| Compound | Symmetry | Theory | Maximum TSM electromechanical coupling k² [%] | max. e31,f (clamped film) [C m⁻²] | Largest piezoelectric energy harvesting (PEH) figure of merit [GPa] |
|---|---|---|---|---|---|
| AlGaSeS | P3m1, #156 | r²SCAN+rVV10 and r²SCAN | 0.8 | 0.10 | 0.2 |
| NiNa$_2$O$_2$ | Cmc2$_1$, #36 | r²SCAN+U | 4.2 | 0.39 | 2.7 |
| γ-MnS | P63mc | r²SCAN and HSE06 | 2.4 | 0.30 | 1.3 |
| TiSc$_2$FeO$_6$ | P1, #1 | r²SCAN+U and HSE06 | 2.1 | 0.77 | 3.2 |